Calculated properties

r2SCAN predicts that a pair of Cl atoms, each substituting for Mo, in molybdenum (Im$\bar{3}$m) (108-site supercell, 4.46 Å apart, on lattice sites 4.46 Å apart, sharing no host neighbours) (remark: this method missed its lab check on indium's pairs in Cu and Ag; may not be converged with the k-mesh) has an E$_{bind}$ (> 0 attractive, < 0 repulsive) of 0.055 eV.
HSE06 ΔSCF on r2SCAN+rVV10 geometries predicts that a surface Hf atom (bonded to 5 O, and to F of the adsorbate; 0.9 Å below the adsorbate-free surface's top heavy atom) beside intact adsorbed NF3 on bare monoclinic HfO2(001) (coverage 0.95 per nm²) (remark: its lab check passed, but had no case like this; the surface is metastable, as it has a lower form; its calibration, in a metal, may not carry over; at best metastable, as a reacted form is lower; less sure for a transition metal in a compound) has a Hf 4f7/2 binding energy (referenced to the vacuum level of the adsorbate-free surface, calibrated to one measured line) of 22.24 eV.
B3LYP-D4/C-PCM predicts that the second intermediate (Int2) for NH$_2$O⁻ attack on SiH$_2$(OH)-GeH$_3$ (a cluster representing SiGe) leading to Si–Ge bond rupture in water (3 further explicit waters, etchant at 1 mol/L, associative path; at this point: with the bond broken and a new group on the center) has a d(Si–Ge) for the bond to the leaving group of 4.414 Å.
r2SCAN predicts that W on the Ni site at the (011) twin boundary in MnP-type NiSi (substituting for Ni 3.1 Å from the boundary plane, one solute atom per 0.66 nm²) (remark: not checked against measurements) has a bulk-to-segregation-site energy difference for the solute, substitutional in bulk NiSi as reference (negative = exothermic segregation) of 0.10 eV.
r2SCAN on HSE06 geometries gives Mn at the Hf position (MnHf) in zircon-type hafnium silicate (charge +2, spin 5/2, about Cs symmetry, nucleus: O with 1 Si at 1.66 Å, 1 Mn at 1.85 Å and 1 Hf at 2.21 Å, 1.85 Å from the atom with the most spin) (remark: in a test radical the isotropic part was over 25% off the all-electron value) an isotropic ¹⁷O HFCC of 0.23 MHz and an axial component of the ¹⁷O hyperfine tensor, (A∥ − A$_{iso}$)/2 of 2.73 MHz.
r2SCAN molecular dynamics predicts that the recoil ejection of SiH from the surface of initially bare Si(111), with adatoms and rest atoms (2×2), then modified (added H: 2.6 per nm²) (kick along the outward normal to the group SiH as a whole, which has 3 Si-Si bonds to the surface and whose Si lies 2.86 Å below the highest atom, 1.54 nm² cell at 0 K, one trajectory after a recoil of 8.937 eV) has a force on the SiH group directed back towards the surface at 107.41 fs of 0.12 eV/Å.
HSE06 gives a Si vacancy near the SiO$_2$/4H-SiC(11$\bar{2}$0) interface (6.8 Å into the 4H-SiC from interface 1, at a site bonded to 4 C) (remark: one site in one model; the defect moves or rebonds away from this site; this method missed its lab check) a fixed-geometry +2 → +1 level above the valence-band edge of 4H-SiC of 1.56 eV, a reorganization energy in the final charge state, q = +2 → +1 of 0.35 eV, a fixed-geometry +1 → +2 level above the valence-band edge of 4H-SiC of 0.83 eV, a reorganization energy in the final charge state, q = +1 → +2 of 0.37 eV and a 1D configuration coordinate offset ΔQ, charge states +2/+1 of 0.7 amu^½ Å.
r2SCAN gives Ni at the coincidence interface of Rh(111) with bcc Ta(110) (substituting on the most compressed Rh site, one solute atom per 0.75 nm², matched at 6:5 surface cells, rotated by 19.5°, Ta strained by -0.4% and -2.4%) (remark: not checked against measurements; an idealized interface, with no sites tried inside the Ta) an energy change on moving the solute from a substitutional site in bulk Rh to the segregation site of -0.02 eV.